First-principles data

low-density non-crystalline InGaZnO4 (mass density 5.53 g/cm³), O atom (bonded to 3 In and 1 Ga; 3.01 Å from the defect) at interstitial H (charge +1; as a hydroxyl; nearest metals Ga at 2.3 Å, In at 2.8 Å, In at 2.9 Å, In at 3.2 Å and In at 3.3 Å) by r²SCAN (remark: such values missed their lab check; a learned potential made the glass) => quadrupole coupling C_Q of ¹⁷O 2.82 MHz, field-gradient asymmetry η 0.59